Computed values

Q: What does DD-RSH-CAM give for the Ta_Zn defect in inverse spinel zinc orthostannate in P4₁22 (site 4a, first coordination shell 6 × O, average site–O distance 2.13 Å) (remark: this charge state isn't settled)?
A: The distance from the Ta atom to its nearest neighbour, O (charge +3) is 1.90 Å, the displacement of the Ta atom from the lattice site (charge +3) is 0.05 Å, the distance from the Ta atom to its nearest neighbour, O (charge +2) is 2.00 Å and the displacement of the Ta atom from the lattice site (charge +2) is 0.02 Å.

Task: estimate the PBEsol ΔSCF on HSE06 geometries result for an O atom (bonded to 3 Zr at 2.00 to 2.14 Å; 2.8 Å from the defect's centre; 4.2 Å into the amorphous ZrO2 from the interface) at an O vacancy (charge 0; 5.6 Å into the amorphous ZrO2 from the interface) in a stack of non-crystalline ZrO₂ layer over a non-crystalline Al₂O₃ underlayer (remark: atoms' shifts narrowly missed their lab check; one small model of the interface).
Answer: core-level O 1s binding-energy shift (relative to the mean line inside the amorphous ZrO2 without the defect) -0.32 eV, initial-state part of the O 1s shift (relative to the mean line inside the amorphous ZrO2 without the defect) -0.26 eV and final-state (screening) part of the O 1s shift (relative to the mean line inside the amorphous ZrO2 without the defect) -0.06 eV

Task: estimate the HSE06-D3//r²SCAN+rVV10 result for adsorbed SiH₂I₂ on clean GaAs(110) (coverage 0.74 per nm², reacted: split into SiH2I (on As) and I (on Ga), 1 I-Si bond opened) (remark: the same calculation in r2SCAN+rVV10 missed its lab check; other products may be lower).
Answer: reactive adsorption energy from the gas (negative if exothermic) -2.17 eV

Task: estimate the r²SCAN on HSE06 geometries result for the S_Si–Niᵢ complex in silicon (Si) (charge +1, spin 1/2, about C1 symmetry, nucleus: Si with 1 Ni at 2.28 Å and 3 Si at 2.31 to 2.34 Å, 2.28 Å from the atom with the most spin).
Answer: net spin on the atom (in its Voronoi cell) 0.171 electrons

Task: estimate the r²SCAN+rVV10 result for antipolar orthorhombic (Pbca) ZrO2 with Mg on 6.25% of the cation sites and compensating vacancies on 3.12% of the O sites (clamped to the polar phase's (001) plane at -2% biaxial strain, in its own lowest orientation, one quasi-random Zr30Mg2O62 cell).
Answer: mean Bader charge of Mg 1.77 e, mean Bader charge of Zr 2.68 e and mean Bader charge of O -1.35 e

Q: What does RPBE ΔSCF on r²SCAN+rVV10 geometries give for a surface Pt atom (bonded to 9 Pt, and to C and Co of the adsorbate; 0.2 Å above the adsorbate-free surface's top heavy atom) beside the adsorbed product of the step Co(C5H5)(CO)* → Co(C5H5)* + CO* (earlier: CoCp(CO)2 dissociates at its bond to CO) on clean (111) surface of platinum (adsorbate coverage of 0.94 per nm²) (remark: its lab check passed, but had no case like this; the program warned about the relaxation's electronic state; the product may have lower forms)?
A: The core-level Pt 4f7/2 binding energy (from the Fermi level, calibrated to one measured line) is 71.36 eV and the core-level Pt 4f7/2 binding-energy shift (relative to the substrate's own line) is 0.30 eV.

Q: What does HSE06 on r²SCAN+rVV10 geometries give for tetragonal (P42/nmc) Hf0.75Zr0.25O2 with Mg on 3.12% of the cation sites and compensating vacancies on 1.56% of the O sites (stress-free, one quasi-random Hf23Zr8MgO63 cell) (remark: the same calculation in r2SCAN+rVV10 missed its lab check)?
A: The energy relative to the polar Pca21 phase is 47.6 meV per formula unit.

Task: estimate the DD-PBE0 on HSE06 geometries result for Cu on Hf's site in HfSiO4 in I41/amd (charge 0, spin 3/2, about Cs symmetry, nucleus: Cu with 6 O at 1.98 to 2.18 Å, part of the defect and with the most spin) (remark: transition-metal guests' couplings missed their lab check; a lower, rearranged state exists; the ground state is unsure; the orbital term is left out, and may be large).
Answer: axial ⁶³Cu hyperfine coupling b (A∥ = a + 2b) 19.0 MHz

Task: estimate the HSE06 ΔSCF on r²SCAN geometries result for the Hf_La–Hf_La complex in A-type lanthanum oxide (charge 0, on the O site with 4 La at 2.37 to 2.45 Å, atom: O with 2 Hf at 2.10 to 2.13 Å and 2 La at 2.48 to 2.49 Å, 2.1 Å from the defect) (remark: such values missed their lab check).
Answer: core-level O 1s binding-energy shift (relative to the same site in the perfect crystal) 0.39 eV and core-level O 1s binding-energy shift (relative to the mean over O's sites in the perfect crystal) 0.53 eV

Task: estimate the r²SCAN on HSE06 geometries result for C on N's site next to Ti on Al's site in wurtzite AlN in P63mc (charge -1, spin 1/2, about Cs symmetry, nucleus: C with 3 Al at 1.89 to 1.92 Å and 1 Ti at 1.93 Å, part of the defect, 1.93 Å from the atom with the most spin).
Answer: net spin on the atom (in its Voronoi cell) -0.024 electrons

Task: estimate the r²SCAN on r²SCAN+rVV10 geometries result for a polar o-phase (Pca21) HfO₂ (100) film with 6 layers of metal ions and vacuum on both sides (c as the polar axis, adsorbate-free 1×2 supercell of area 51 Å² containing 2 Dy_Hf and 1 V_O, dopants in the second cation layer from the surface) (remark: the same calculation in r2SCAN+rVV10 missed its lab check; the doped film is only metastable with the dopants in the middle; includes a rearrangement of a face with the dopants in the middle).
Answer: segregation energy from the film's middle (negative if favorable) -0.179 eV per Dy

Task: estimate the rev-vdW-DF2 result for the reaction Ru(EtCp)(dmpd)* + O* → Ru(CH3C(CH2)CHC(CH2)CH2)(EtCp)* + OH* on Ru(10-15) precovered with 5.9 O per nm² (1.69 nm² cell, dmpd: 2,4-dimethylpentadienyl) (remark: the barrier may be far too high, as the path may not begin at the reactant's lowest pose; the layer rearranges into a higher form than its reference, and a lower one may exist; the search may have missed a lower arrangement of the layer).
Answer: C-H distance in the transition state (breaking bond) 1.63 Å, H-O distance in the transition state (forming bond) 1.08 Å, magnitude of the transition state's imaginary frequency (rigid slab) 428 cm-1, net Bader charge on the adsorbate in the transition state -1.05 e and zero-point correction to the forward barrier -0.22 eV

Q: What does r²SCAN with a full core hole give for an O atom (of a hydroxyl; neighbours Zn at 1.99 Å (which has 4 O), In at 2.12 Å (6 O), In at 2.55 Å (6 O); H at 0.985 Å; 0.98 Å from the defect) at interstitial H (charge +1; as a hydroxyl; nearest metals Zn at 2.5 Å, Zn at 2.7 Å, Ga at 2.8 Å, In at 2.8 Å and In at 2.9 Å) in amorphous In-Ga-Zn oxide (In:Ga:Zn = 2:2:1) (remark: such values missed their lab check; a learned potential made the glass)?
A: The shift of the onset of the O K-edge absorption (relative to the same atom without the defect) is 2.30 eV and the shift of the centroid of the O K-edge absorption (relative to the same atom without the defect) is 0.97 eV.

Q: What does DFT-r2SCAN give for Σ3 (112)[11̄0] symmetric tilt grain-boundary diffusion of interstitial F in CsCl-type IrAl (remark: not checked against measurements)?
A: The migration barrier (along [1-10]) is 1.72 eV, the migration barrier (along [11-1]) is 2.03 eV, the migration barrier in the easiest direction minus the bulk's is 1.23 eV and the migration barrier in the easiest direction minus the bulk's, plus the segregation energy is -0.98 eV.

Task: estimate the DD-RSH-CAM + a hydrogenic model with r²SCAN's band mass result for the Y_Ge defect in triclinic ordered GeSe₀.₂₅S₀.₇₅ in P1̄ (chemically ordered alloy, 2i site, 3 S neighbors, mean bond length 2.44 Å) (remark: this method missed its lab check).
Answer: transition level above valence band (+1/0) 1.54 eV and transition level below conduction band (+1/0) 0.03 eV

Task: estimate the HSE06 on r²SCAN geometries result for an H atom (neighbours Ga at 1.54 Å (which has 3 O); nearest O at 2.86 and 2.87 Å) at an O vacancy holding one H (charge 0; as H on metal; the missing O was bonded to 3 Ga; nearest metals Ga at 1.6 Å, Ga at 1.8 Å, Ga at 2.3 Å, Ga at 3.3 Å and Ga at 3.7 Å) in Ga₂O₃ (amorphous) (remark: a learned potential made the glass; this form is never the stable one in HSE06).
Answer: net s spin on the atom (in its PAW sphere) 0.023 electrons